At the DFT-PBEsol level, Fe2Co (Fd-3m, No. 227) shows a volumetric mass density of 8.570 g cm⁻³, a mean NN distance of 2.400 Å, a cell length a of 6.419 Å and a mean distance between the cobalt site and the 16 closest atoms of 2.691 Å.
At the DFT-r2SCAN level, YLuGe2O7 (C2) shows a volumetric mass density of 5.706 g cm⁻³, a mean NN distance of 1.833 Å, a cell length a of 6.940 Å, a unit cell dimension b of 9.047 Å, a unit cell dimension c of 4.941 Å and a conventional-cell β of 102.1 °.
At the DFT-r2SCAN level, Ti2Pt2GeSn (R3m, No. 160) shows a volumetric mass density of 10.05 g cm⁻³, a mean NN distance of 2.580 Å, a cell length a of 4.286 Å, a unit cell dimension c of 21.11 Å and a mean distance between the tin site and the 4 closest atoms of 2.663 Å.
At the DFT-PBEsol level, Zn2AsBr (P-4m2) shows a volumetric mass density of 4.880 g cm⁻³, a mean NN distance of 2.444 Å, a cell length a of 4.172 Å, a unit cell dimension c of 5.582 Å and a mean distance between the arsenic site and the 4 closest atoms of 2.367 Å.